Simulation summary

We ran SevenNet-l3i5 (machine-learned potential) on LaPtGe2Al (I4mm) and found that its wavenumber of the lowest-lying optical phonon at the Brillouin zone centre (negative if imaginary) is 55.97 cm-1. When CsRb3Te2 (P-4m2) is calculated with r²SCAN (remark: without LO-TO splitting), the highest optical phonon frequency at Γ is 85 cm-1. We ran SevenNet-l3i5 (machine-learned potential) on CaCu2Ge2 (I4/mmm) and found that its volume per atom is 17.7 Å³ per atom. We ran MACE-MPA-0 (machine-learned potential) on In3BP4 (P-4m2) and found that its GH is 27.97 GPa, its polycrystalline Young's modulus (Hill) is 74.71 GPa, its elastic modulus C11 is 121.3 GPa, its elastic modulus C12 is 36.42 GPa, its elastic modulus C13 is 66.07 GPa and its elastic modulus C33 is 101.9 GPa. When MnK2Cl4Br2 (I4/mmm) (-1.2% biaxial strain in the (001) plane) is calculated with LDA, the magnetic moment is 0.33 μ_B/atom. We ran MACE-MPA-0 (machine-learned potential) on BiAgSrBa (F-43m) and found that its wavenumber of the lowest-lying optical phonon at the Brillouin zone centre (negative if imaginary) is 60.12 cm-1. When Sc2MnAgC (P4/mmm) (+1.5% uniaxial strain along [001]) is calculated with r²SCAN, the magnetic moment is 0.00 μ_B/atom. When Au2IrMg3 (P4/mmm) is calculated with PBEsol, the DOS within ~0.2 eV of EF is 0.299 states/eV per atom, the GH is 45.28 GPa, the polycrystalline Young's modulus (Hill) is 119.3 GPa, the elastic modulus C11 is 159.5 GPa, the elastic modulus C12 is 79.22 GPa and the elastic modulus C13 is 96.17 GPa. We ran PBEsol on La3In2Ga (P-3m1) (+1.5% uniaxial strain along [11-20]) and found that its volume per atom is 28.4 Å³ per atom. When Zn3PtSr2 (R-3m) is calculated with WC, the DOS within ~0.2 eV of EF is 0.582 states/eV per atom. We ran HISS on ZnPd2Zr (I4/mmm) and found that its DOS within ~0.2 eV of EF is 0.299 states/eV per atom and its average electron speed at the Fermi level is 2.910 10⁵ m/s. We ran PBEsol on Sn7InPt4 (P-43m) (remark: doubtful) and found that its DOS within ~0.4 eV of EF is 0.369 states/eV per atom and its ΔH_mix relative to PtSn2 (Fm-3m) and PtIn2 (Fm-3m) is -17.77 meV/atom.